(101) face of α-cristobalite (SiO2) bearing 4.9 single silanols (≡Si–OH) per square nanometre, reaction O-H* + Si3H8 → O-SiH2(SiH3)* + SiH4 (first ligand exchange), slab area 1.63 nm² per cell; HSE06-D3(BJ)//r²SCAN+rVV10 with a CCSD(T) cluster correction (remark: not checked against measurements); adsorption energy before reaction (negative if bound): -0.57 eV; reaction energy (from the separated reactants to the separated products): -1.18 eV; reaction energy (from the separated reactants to the adsorbed products, before desorption): -1.44 eV; desorption energy of the gaseous product: 0.26 eV
clean Cu(100), one impact of a neutral 25 eV Ar atom, incidence along the surface normal, lateral distance 0.95 Å to one Cu at the top and 1.75 Å to another Cu at the top, slab temperature 0 K, at peak projectile force; r²SCAN+rVV10 on r²SCAN geometries (remark: not checked against measurements; one trajectory, not a mean); potential energy (relative to the slab at rest and the projectile far away): 11.74 eV
polar orthorhombic ZrO2 (space group Pca2_1) with 3.12% of the cations replaced by Sc and 1.56% of the anions replaced by H, stress-free boundary conditions, one quasirandom Zr31ScO63H simulation cell, whole-cell polarization switching that swaps polar and spacer layers; DFT (LDA) (remark: not checked against measurements); energy of the reversed state relative to the start, with the dopants left in place: 10.1 meV per formula unit; spontaneous polarization (half the charge switched along c): 55.7 μC/cm²
the second intermediate in the aqueous cleavage of the Si-Si bond of SiH(OH)2-SiH3 (a cluster model of silicon) by HF2⁻ with NH4⁺, 3 further explicit waters, etchant at 1 mol/L, its parts already together, associative path; at this point: with the bond broken and a new group on the center; B3LYP-D4/C-PCM; Si-Si distance (bond to the leaving group): 4.171 Å; Si-F distance (new bond): 1.623 Å; angle between the new bond and the bond to the leaving group: 81 degrees
Mo(C6H6)2 adsorbed on Mo(321) already carrying 10.8 H adatoms per square nanometre, cell cross-section 1.67 nm^2; RPBE//rev-vdW-DF2 (remark: the same calculation in rev-vdW-DF2 missed its lab check on clean surfaces; an adsorbate's ring lies on the surface, and has nearly left its metal); adsorption energy (negative if bound): -0.15 eV; change in adsorption energy from the clean surface (positive if weaker): 2.47 eV
TaC (Fm-3m, No. 225), under uniaxial tension along [111], all other stress components relaxed; DFT (r2SCAN) (remark: past the first instability in r2SCAN); true tensile stress (at 12.5% tensile strain): 52.7 GPa; true tensile stress (at 15% tensile strain): 61.0 GPa; true tensile stress (at 17.5% tensile strain): 68.2 GPa; true tensile stress (at 20% tensile strain): 74.6 GPa; true tensile stress (at 22.5% tensile strain): 80.1 GPa; true tensile stress (at 25% tensile strain): 84.6 GPa
amorphous In-Ga-Zn-O (In:Ga:Zn = 3:1:1), O atom (bonded to 1 In, 1 Ga and 2 Zn; to 1 In, 1 Ga and 1 Zn without the defect; 2.25 Å from the defect) at an O vacancy holding one H (charge -1; as H on metal; the missing O was bonded to 2 In, 1 Ga and 1 Zn; nearest metals Zn at 2.0 Å, Ga at 2.1 Å, In at 2.3 Å, In at 2.5 Å and In at 3.2 Å); DFT (r2SCAN) (remark: such values missed their lab check; a learned potential made the glass; it may ionize in a larger cell; metals trap two of the electrons, and in HSE06 such forms are almost never as stable as charge +1); quadrupole coupling C_Q of ¹⁷O: 3.11 MHz; field-gradient asymmetry η: 0.49
Ge,Sn co-doped antipolar orthorhombic Pbca ZrO2 with 6.25% Ge and 6.25% Sn on the cation sites, fully relaxed Zr28Ge2Sn2O64 supercell, one special quasi-random structure; r²SCAN+rVV10 (remark: not checked against measurements); shortest edge of the pseudocubic cell: 5.021 Å; middle edge of the pseudocubic cell: 5.066 Å; longest edge of the pseudocubic cell: 5.225 Å
gas-phase reaction Ru(EtCp)(dmpd) + Si(NH2)4 → Ru(EtCp)(NH2) + Si(NH2)3(CH(C(CH2)(CH3))2), second reactant: a molecular model of an amino group; surface modeled: silicon nitride; dmpd: 2,4-dimethylpentadienyl; ωB97X-D3(BJ); Ru-C distance (reacting bond in the first reactant): 2.13 Å; Ru-C Mayer bond order (reacting bond in the first reactant): 2.96; Hirshfeld charge on the Ru in the first reactant: 0.34 e; Si-N distance (reacting bond in the second reactant): 1.72 Å; Si-N Mayer bond order (reacting bond in the second reactant): 1.18; Hirshfeld charge on the Si in the second reactant: 0.46 e
O-vacancy defect near the SiO2/Si0.25Ge0.75(001) interface, Si0.25Ge0.75 strain-free, layer: amorphous SiO2, distance from interface 2: 2.9 Å, bonded atoms: 2 Si; hybrid DFT (HSE06) (remark: one site in one model; one charge is only metastable; this method missed its lab check); transition level above valence band of Si0.25Ge0.75 (+2/+1): -0.27 eV; transition level below conduction band of Si0.25Ge0.75 (+2/+1): 1.10 eV; transition level above valence band of amorphous SiO2 (+2/+1): 4.11 eV; transition level below conduction band of amorphous SiO2 (+2/+1): 3.36 eV; transition level above valence band of Si0.25Ge0.75 (+2/0): -1.68 eV; transition level below conduction band of Si0.25Ge0.75 (+2/0): 2.51 eV
aminated monoclinic HfO2(001), with 3.8 bridging NH2 and 3.8 bridging OH per nm², after adding 3.8 HF per nm², one impact of a neutral 25 eV Ar atom, normal impact, in-plane distance from the aim point 0.12 Å for F (height 0.3 Å) and 1.94 Å for Hf (depth 0.8 Å), sample at 0 K, depths referenced to the topmost host atom, negative outward; r²SCAN molecular dynamics (remark: the total energy wasn't well conserved; one trajectory, not a mean); gain in potential energy (at 1.2 fs): -0.03 eV; gain in potential energy (at 7.1 fs): 0.00 eV; gain in potential energy (at 13 fs): 0.61 eV; gain in potential energy (at 19 fs): 5.11 eV; gain in potential energy (at 22.7 fs): 9.20 eV; gain in potential energy (at 29.2 fs): 9.32 eV
As substituting for Si at the Σ9 (221)[1-10] symmetric tilt grain boundary in diamond-cubic Si, substituting on the most compressed Si site, charge +1, one solute atom per 1.33 nm²; DFT (r2SCAN) (remark: not checked against measurements; no finite-size charge correction); segregation energy from a substitutional site in bulk Si (negative if bound): -0.13 eV
the aqueous cleavage of the Si-O bond of SiH(CH3)2-OSiH3 (a cluster model of a silylated oxide or low-k film) by HF2⁻, 3 further explicit waters, etchant at 1 mol/L, associative path; DLPNO-CCSD(T)/CBS//B3LYP-D4 plus ωB97M-V/SMD solvation (remark: this method missed its lab check); Gibbs energy barrier at 25 °C (largest rise from the reactants or any minimum reached first): 80.2 kJ/mol; log10 of the Eyring rate per bond in s⁻¹ (25 °C, 1 mol/L of etchant): -1.3
anatase TiO2 (I41/amd, No. 141), substitutional Ni on the Ti site (Ni(Ti)), charge +1, spin 1/2, about Cs symmetry, nucleus: O with 3 Ti at 1.92 to 2.00 Å, 2.74 Å from the atom with the most spin, mean of 2 alike; r²SCAN on HSE06 geometries (remark: a lower, rearranged state exists; in a test radical the isotropic part was over 25% off the all-electron value); isotropic ¹⁷O hyperfine coupling a: -9.17 MHz; axial ¹⁷O hyperfine coupling b (A∥ = a + 2b): -6.77 MHz
uncovered AlN(10-10), band of the antisymmetric N-C stretch of CH3 bonded to N (the highest in wavenumber of 3 such; one mode per cell) at the reacting site after the step Hf(NMe2)4 → Hf(NMe2)3* + NMe2*, supercell cross-section 0.9 nm²; rev-vdW-DF2 (remark: the product may have lower forms); mean length of the stretching bonds: 1.448 Å
diamond (C), substitutional Ge impurity complexed with a substitutional Be impurity (Ge(C)–Be(C)), most stable geometry for each charge state; DFT (r2SCAN) (remark: the pair may not be bound); relaxation volume (charge -2, Fermi level at the valence band top): 14.5 Å³; relaxation volume (charge -2, Fermi level at the conduction band bottom): 12.9 Å³; slope of the formation energy with tensile biaxial strain in the (001) plane (charge -2, Fermi level at the valence band top): -729 meV/%; slope of the formation energy with tensile strain under uniaxial stress along [110] (charge -2, Fermi level at the valence band top, minimum over orientations): -372 meV/%; slope of the formation energy with tensile strain under uniaxial stress along [110] (charge -2, Fermi level at the valence band top, maximum over orientations): -347 meV/%
amorphous In-Ga-Zn-O (In:Ga:Zn = 3:2:1), O atom (bonded to 2 In and 1 Ga; 3.84 Å from the defect) at an O vacancy (charge +2; the missing O was bonded to 2 In and 1 Ga; nearest metals Ga at 2.3 Å, In at 2.5 Å, In at 2.6 Å, Zn at 2.9 Å and In at 3.1 Å); LAK on r²SCAN geometries (remark: such values missed their lab check; a learned potential made the glass); quadrupole coupling C_Q of ¹⁷O: 4.46 MHz
zircon-type HfSiO4, substitutional Fe on the Hf site (Fe(Hf)), charge -1, spin 5/2, about D2d symmetry, nucleus: Fe with 8 O at 2.07 to 2.32 Å, part of the defect and with the most spin; PBEsol on HSE06 geometries (remark: transition-metal guests' couplings missed their lab check; the orbital term is left out, and may be large); isotropic ⁵⁷Fe hyperfine coupling a: -17.8 MHz; axial ⁵⁷Fe hyperfine coupling b (A∥ = a + 2b): -0.20 MHz
ZrO2:Sr,Nb (6.25 and 12.5 cat%, respectively) in the monoclinic P21/c phase, fully relaxed Zr26Nb4Sr2O64 supercell, one special quasi-random structure; DFT (LDA); mean static permittivity (at fixed strain): 21.1; lowest principal static permittivity (at fixed strain): 16.8; middle principal static permittivity (at fixed strain): 22.3; highest principal static permittivity (at fixed strain): 24.1
polar orthorhombic (Pca21) ZrO2 with Nd on 6.25% of the cation sites and compensating vacancies on 1.56% of the O sites, clamped to the polar phase's (001) plane at 0% biaxial strain, in its own lowest orientation, one quasi-random Zr30Nd2O63 cell; r²SCAN+rVV10 (remark: not checked against measurements); shortest edge of the pseudocubic cell: 5.083 Å; middle edge of the pseudocubic cell: 5.122 Å; longest edge of the pseudocubic cell: 5.295 Å
indium zinc oxide (amorphous, 2 In per 1 Zn), Zn atom (bonded to 4 O; 2.42 Å from the defect) at interstitial H (charge +1; as a hydroxyl; nearest metals Zn at 2.3 Å, Zn at 2.4 Å, In at 2.7 Å, Zn at 2.9 Å and In at 2.9 Å); HSE06 on r²SCAN geometries (remark: such values missed their lab check; a learned potential made the glass); quadrupole coupling C_Q of ⁶⁷Zn: 32.1 MHz
the reaction Al(C2H5)2I* → Al(C2H5)I* + C2H5* on Al/Cu-terminated θ-CuAl2(101); harmonic transition-state theory on rev-vdW-DF2 (remark: this method missed its lab check on barriers; a bond is so stretched that an adsorbate may be little more than its pieces; the barrier may be far too high, as the path may not begin at the reactant's lowest pose; no saddle was found on the path); log10 of the forward rate constant in s⁻¹ (200 °C): 7.4; log10 of the forward rate constant in s⁻¹ (300 °C): 8.4; log10 of the forward rate constant in s⁻¹ (400 °C): 9.1
excess La atom in non-crystalline W4N, largest-void insertion with ionic relaxation, mean of the per-site values; DFT (r2SCAN) (remark: a learned potential made the glass); Bader charge of La (at rest): 1.26 e; Bader volume of La (at rest): 18.7 Å³; magnetic moment of La (at rest): 0 μB; distance from La to its nearest atom (at rest): 2.54 Å
amorphous In-Ga-Zn-O (In:Ga:Zn = 1:2:1), defect-free; r²SCAN with semicore states (remark: such values missed their lab check, which had only other elements; a learned potential made the glass); mean size of the quadrupole coupling C_Q of ¹¹⁵In (mean over 8 quenched samples): 230 MHz; mean size of the quadrupole coupling C_Q of ¹¹⁵In (lowest of 8 quenched samples): 210 MHz; mean size of the quadrupole coupling C_Q of ¹¹⁵In (highest of 8 quenched samples): 261 MHz; scatter (1σ) of the mean size of the quadrupole coupling C_Q of ¹¹⁵In (over 8 quenched samples): 18 MHz
aqueous MoO2(OH)-OMoO2OH + OH⁻ reaction (Mo–O cleavage, MoO3 cluster model), 3 extra explicit H2O, [etchant] = 1 M, hydrolysis pathway; DLPNO-CCSD(T)/CBS//B3LYP-D4 plus ωB97M-V/SMD solvation (remark: this method missed its lab check; the change with temperature is unreliable; the metal has fewer neighbors than in many solids, so may react far more easily than its film; the metal may hold too few waters; ωB97M-V's barriers on metals are below measured ones; forms with a further bridge, which can be much lower, were left out); log10 of the Eyring rate per bond in s⁻¹ (80 °C, 1 mol/L of etchant): 5.9
gas-phase reaction Hf(N(CH3)2)4 + Al(CH3)3 → Hf(N(CH3)2)3(CH3) + Al(N(CH3)2)(CH3)2; ωB97X-D3(BJ); Hf-N distance (reacting bond in the first reactant): 2.05 Å; Hf-N Mayer bond order (reacting bond in the first reactant): 1.04; Hirshfeld charge on the Hf in the first reactant: 0.70 e; Al-C distance (reacting bond in the second reactant): 1.96 Å; Al-C Mayer bond order (reacting bond in the second reactant): 1.05; Hirshfeld charge on the Al in the second reactant: 0.59 e
ordered AlSb0.125As0.875 (F-43m, No. 216), substitutional Gd on the Al site (Gd(Al)), ordered alloy, 16e site, CN = 4 (As), mean bond 2.48 Å, Gd at -2.36 eV and Al at 0 eV relative to their elemental phases, under the growth that favours the defect most; r²SCAN with HSE06 band edges (remark: the guest's 4f shell is frozen; not checked against measurements); formation energy with Fermi level at valence band top (charge 0): 1.86 eV; formation energy with Fermi level in mid gap: 1.86 eV
bixbyite In2O3 (Ia-3, No. 206), substitutional Mn on the In site (Mn(In)), In site with 6 O ligands, mean bond length 2.18 Å, net spin moment 3 μB when the charge is +1 and 4 μB when it is 0, metastable geometry at charge 0; HISS + one-dimensional multiphonon theory with HSE06 coupling (remark: the carrier changes its orbital on the way; the host also self-traps holes; such values missed their lab check badly, and real capture can be far faster); direct multiphonon capture cross-section at 300 K (hole capture at charge 0): 7.3e-17 cm²
amorphous In-Ga-Zn-O (In:Ga:Zn = 5:1:6), O atom (neighbours Zn at 2.02 Å (which has 4 O), In at 2.05 Å (4 O), In at 2.07 Å (4 O); 2.67 Å from the defect) at an O vacancy (charge +1; the missing O was bonded to 2 In and 2 Zn; nearest metals Zn at 2.1 Å, In at 2.1 Å, Zn at 2.2 Å, In at 2.3 Å and Ga at 3.7 Å); LAK on r²SCAN geometries (remark: not checked against measurements; a learned potential made the glass; the structure isn't a minimum in HSE06; it may ionize in a larger cell; this form is never the stable one in HSE06); isotropic ¹⁷O hyperfine coupling: -95.0 MHz; principal ¹⁷O hyperfine value (smallest in size): -77.0 MHz; principal ¹⁷O hyperfine value (middle in size): -77.0 MHz; principal ¹⁷O hyperfine value (largest in size): -130 MHz
reduction [TeO2F3(OH)]²⁻ + 2 H⁺ + 2 e⁻ = [TeOF3(OH)]²⁻ + H2O in aqueous solution; PBE0-D3(BJ)/SMD//B3LYP-D4 with 12 explicit outer waters (remark: the method's mean absolute error on like measurements is 0.19 V); standard reduction potential vs SHE: 1.13 V
bare GaN(10-10), reaction H2 → H* + H* (dissociative adsorption), 0.99 nm² cell; transition-state theory on RPBE//r²SCAN+rVV10 (remark: r2SCAN+rVV10 missed its lab check on barriers); log10 of the rate of crossing the barrier in s⁻¹ (from the gas at 1 Torr, per free site, 100 °C): 0.3; log10 of the rate of crossing the barrier in s⁻¹ (from the gas at 1 Torr, per free site, 200 °C): 0.9; log10 of the rate of crossing the barrier in s⁻¹ (from the gas at 1 Torr, per free site, 300 °C): 1.4; log10 of the rate of crossing the barrier in s⁻¹ (from the gas at 1 Torr, per free site, 400 °C): 1.7
MgO (Fm-3m), Ag on Mg's site, net spin 1 μB at charge 0 and 0 μB at charge -1; hybrid DFT (HSE06) (remark: such energies were too low in their lab check); vertical emission energy if radiative (electron capture at charge 0): 2.56 eV; vertical photoionization energy (electron release from charge -1): 5.12 eV; vertical emission energy if radiative (hole capture at charge -1): 1.42 eV; vertical photoionization energy (hole release from charge 0): 3.98 eV